First-principles data

1. strontium gallium sulfide in I422, #97: DFT-HSE06 (remark: doubtful: two programs disagree under PBEsol) mean nearest-neighbour (NN) spacing 2.414 Å, average distance from Ga to its 4 nearest neighbors 2.287 Å
2. 1T-hafnium(IV) sulfide, Cu substitutional on Hf, 1 out of 9: r²SCAN+rVV10 (remark: doubtful: the moment doesn't fit the electron count, so bands are partly filled on this k-mesh) net spin magnetization integrated over the cell 2.111 μB, max. atomic spin moment m$_{s}$ 0.507 μB
3. SiO2 in P6322, Na substituting for Si, 1 in 12: DFT-HSE06 net spin magnetization integrated over the cell 3 μB, max. atomic spin moment m$_{s}$ 0.712 μB
4. Na2Mn3Cl8 in R-3m: PBEsol+SOC max. atomic spin moment m$_{s}$ 4.444 μB, magnitude of the largest atomic orbital magnetic moment 0.003 μB
5. MgGa5 in R32: HSE12s density of states within about 0.4 eV of the Fermi energy 0.345 states/eV per atom
6. (001) Al$_{2}$AuZr surface in Cmcm, #63, thickness t = 13.4 Å: DFT-HSE06 (remark: doubtful: it includes the strain energy of another functional's geometry) surface energy per unit area 1.75 J/m^2
7. LaZr2Ga2 in I4/mmm, (100) surface, 4.3 Å film: DFT-r2SCAN surface energy per unit area 1.47 J/m^2
8. HCuOF in P2$_{1}$/c, #14, Ag substitutional on Cu, 1 out of 8: DFT-HSE06 substitution energy E$_{sub}$ 2.09 eV
9. (101) FeCr$_{4}$Nb$_{5}$ surface in P4/mmm, #123, thickness t = 9.0 Å: DFT-r2SCAN surface energy per unit area 2.46 J/m^2
10. Sc6Al2CO in Fm-3m, Ga substituting for Al, 1 in 8: r²SCAN+D3(BJ)+SOC substitution energy E$_{sub}$ -0.46 eV
11. Ru$_{3}$MoSi$_{2}$ in P4/mmm, #123: DFT-r2SCAN E$_{f}$ -0.48 eV atom⁻¹
12. TiW3 in Fm-3m, (110) surface, 11.1 Å film: DFT-r2SCAN work function 4.78 eV
13. La$_{2}$OS$_{2}$, thin (010)-oriented layer, around 8 Å in thickness, indices relative to the ordered structure's axes: DFT-PBEsol electron affinity χ 2.81 eV
14. Bi$_{6}$As$_{2}$SbS$_{11}$ in Cm, #8, mid pair: DFT-PBEsol lattice parameter a 19.77 Å, b 10.92 Å, cell parameter along the c axis 13.87 Å, minimum distance between the two antimony atoms 4.258 Å
15. InAlN2 in Pmm2, Cd substituting for In (site 1 of 2), 1 in 12: DFT-HSE06 calculated maximum gap around the Fermi energy 1.022 eV, calculated electronic gap between occupied and empty levels 0.465 eV, net spin magnetization integrated over the cell 1 μB, max. atomic spin moment m$_{s}$ 0.334 μB [observed: Al0.5In0.5N (alloy, wurtzite, P63mc): optical gap = 2.56 eV (film, sputtered on sapphire, degenerate n-type 10^20-10^21 cm-3, Burstein-Moss shifted)]
16. AgMgBaGe$_{2}$ in I$\bar{4}$m2, #119: DFT-PBEsol mean atomic volume 22.9 Å^3/atom
17. chromium aluminium carbide in R3m, #160: DFT-PBEsol mean atomic volume 10.8 Å^3/atom
18. (11$\bar{2}$0) Zn$_{2}$TlCsSb$_{2}$ surface in P$\bar{3}$m1, #164, thickness t = 4.5 Å: DFT-HSE06 electron affinity χ 2.51 eV
19. (10$\bar{1}$0) Zn$_{2}$Ni$_{3}$Zr surface in P$\bar{3}$m1, #164, thickness t = 10.8 Å: DFT-HSE06 (remark: doubtful: it includes the strain energy of another functional's geometry) surface energy per unit area 1.85 J/m^2
20. TlSe-type GaInTe$_{2}$, Cd substitutional on In, 1 out of 8: r²SCAN+SOC (remark: doubtful: it includes the strain energy of another functional's geometry) substitution energy E$_{sub}$ 0.64 eV
21. (010) Cu$_{2}$NiRh surface in C2/m, #12, thickness t = 7.7 Å: BLYP magnetization M 0.19 μB/atom
22. NbFr$_{2}$Br$_{6}$ in Fm$\bar{3}$m, #225: PET-MAD-S 1.6 (machine-learned potential) minimum optical phonon frequency ω$_{min}$ at the Γ point (imaginary modes negative) -75.74 1/cm
23. Zr$_{3}$MgN in Pmmm, #47, neutral O interstitial defect, 30 atoms per supercell: DFT-r2SCAN density of states within about 0.4 eV of the Fermi energy 0.569 states/eV per atom
24. InScY$_{2}$O in P4/mmm, #123, neutral O vacancy, 30-atom supercell, referenced to the pure elements: DFT (LDA) (remark: doubtful: it includes the strain energy of another functional's geometry) E$_{form}$ 7.41 eV
25. Ba2HgPSb in P-1: GW (G0W0 from PBEsol) calculated maximum gap around the Fermi energy 0.642 eV, calculated electronic gap between occupied and empty levels 0.642 eV
26. (0001) AcAt$_{3}$ surface in P6$_{3}$/m, #176, thickness t = 9.8 Å: DFT-PBEsol electron affinity χ 2.88 eV
27. (001) K$_{2}$TeSe$_{3}$ surface in P2$_{1}$/c, #14, thickness t = 12.5 Å: DFT-HSE06 mean nearest-neighbour (NN) spacing 2.759 Å, separation of the film's two opposite outermost atomic planes 11.54 Å, minimum atomic pair distance r$_{min}$ 2.460 Å
28. GaIn$_{2}$Se$_{3}$ in C2/m, #12, neutral Ga vacancy, 36 atoms per supercell: r²SCAN+D3(BJ) average outward displacement of the defect's nearest neighbors 0.044 Å, maximum change in position of a host atom 0.475 Å
29. GaRh$_{2}$CaSi in P4/nmm, #129, Tl substitutional on Ga, 1 out of 6: MACE-MPA-0 (machine-learned potential) substitution energy E$_{sub}$ 1.54 eV
30. (101) ZnCaSr$_{4}$ surface in P4/mmm, #123, thickness t = 11.5 Å: WC work function 2.57 eV
31. (001) Ti$_{2}$HfSb surface in Cmcm, #63, thickness t = 5.9 Å: DFT-HSE06 work function 3.88 eV
32. Pt$_{4}$S$_{3}$Te$_{5}$ in P3m1, #156: r²SCAN+D3(BJ) density of states within about 0.4 eV of the Fermi energy 0.321 states/eV per atom